DFT results

crystal, symmetry, case, functional, remark, result
rhombohedral NaGeCl3, R3c, "neutral V_Ge, 30-atom supercell", hybrid DFT (HSE06), doubtful, computed widest gap in the density of states around E_F 2.503 eV
rhombohedral La3Y5S8, R-3m, "Se_S (next to 2 La and 4 Y), substitution level 1/16", DFT (r2SCAN), -, unit-cell parameter a 7.987 angstrom; c-axis length 19.89 angstrom; average bond length at the dopant site (6 nearest neighbors) 2.937 angstrom; change in average atomic volume 0.791 %